DFT results

r2SCAN shifted to the HSE06 gap + spin-orbit coupling run on tetragonal BaCaBiH (P4/nmm, no. 129) finished: index of refraction at 589 nm for light polarized perpendicular to the c-axis = 3.41, refractive index along the c axis at 589 nm = 3.72
r2SCAN shifted to the HSE06 gap + spin-orbit coupling run on LiTl2PaSe4 (P2/m) finished: refractive index at 589 nm in a direction 30° from the a axis = 2.97, nb(589 nm) = 3.10, principal index of refraction at λ = 589 nm with vibration direction 13° from c = 3.49
r2SCAN shifted to the HSE06 gap run on orthorhombic SrAl2S4 (Cccm, no. 66) finished: index of refraction along a at a wavelength of 589 nm = 2.18, nb(589 nm) = 2.11, refractive index along the c axis at 589 nm = 2.11
r2SCAN shifted to the HSE06 gap + spin-orbit coupling run on rhombohedral Pb2TeS (R-3m, no. 166) finished: index of refraction at 589 nm for light polarized perpendicular to the c-axis = 5.25, refractive index along the c axis at 589 nm = 5.51
r2SCAN shifted to the HSE06 gap run on rhombohedral CaBi2PdO6 (R3, no. 146) finished: index of refraction at 589 nm for light polarized perpendicular to the c-axis = 2.75, refractive index along the c axis at 589 nm = 2.64
r2SCAN+rVV10 shifted to the HSE06 gap run on C2H8N5O3P (P21/c) finished: principal index of refraction at λ = 589 nm with vibration direction 40° from c = 1.48, nb(589 nm) = 1.71, refractive index at 589 nm in a direction 45° from the a axis = 1.75
r2SCAN+U shifted to the HSE06 gap run on CrF3 (Pnma) finished: index of refraction along a at a wavelength of 589 nm = 1.60, nb(589 nm) = 1.60, refractive index along the c axis at 589 nm = 1.59 [experiment: CrF3 (R-3c): refractive index 1.568 (at 589 nm, in the basal plane), refractive index 1.582 (at 589 nm, along c)]
r2SCAN shifted to the HSE06 gap run on triclinic CuWO4 finished: principal index of refraction at λ = 589 nm with vibration direction 35° from c = 2.12, principal refractive index at 589 nm (27° from b) = 2.39, refractive index at 589 nm in a direction 38° from the a axis = 2.46
r2SCAN+U shifted to the HSE06 gap run on trigonal YFe3(BO3)4 (P3_121, no. 152) finished: index of refraction at 589 nm for light polarized perpendicular to the c-axis = 2.01, refractive index along the c axis at 589 nm = 1.92
r2SCAN+rVV10 shifted to the HSE06 gap run on C7H5NO3S (P21/c) finished: refractive index at 589 nm in a direction 34° from the a axis = 1.64, nb(589 nm) = 1.87, principal index of refraction at λ = 589 nm with vibration direction 47° from c = 1.96
r2SCAN+U+rVV10 shifted to the HSE06 gap run on triclinic MnMo2O8 (P-1, no. 2) finished: principal index of refraction at λ = 589 nm with vibration direction 52° from c = 2.21, refractive index at 589 nm in a direction 42° from the a axis = 2.42, principal refractive index at 589 nm (13° from b) = 2.54
r2SCAN shifted to the HSE06 gap run on AgHg(CO3)2 (C2/c) finished: principal index of refraction at λ = 589 nm with vibration direction 4° from c = 1.64, nb(589 nm) = 2.02, refractive index at 589 nm nearly parallel to a* = 1.91
r2SCAN shifted to the HSE06 gap run on orthorhombic Y5Si3N9 (Cmce, no. 64) finished: index of refraction along a at a wavelength of 589 nm = 2.49, nb(589 nm) = 2.57, refractive index along the c axis at 589 nm = 2.49
r2SCAN shifted to the HSE06 gap run on orthorhombic CsK4GaO4 (Pbca, no. 61) finished: index of refraction along a at a wavelength of 589 nm = 1.74, nb(589 nm) = 1.73, refractive index along the c axis at 589 nm = 1.74
r2SCAN+rVV10 shifted to the HSE06 gap run on HgP2 (R3m) finished: index of refraction at 589 nm for light polarized perpendicular to the c-axis = 3.40, refractive index along the c axis at 589 nm = 3.33
r2SCAN+rVV10 shifted to the HSE06 gap run on KAgReCl6 (P-31c) finished: index of refraction at 589 nm for light polarized perpendicular to the c-axis = 1.96, refractive index along the c axis at 589 nm = 1.87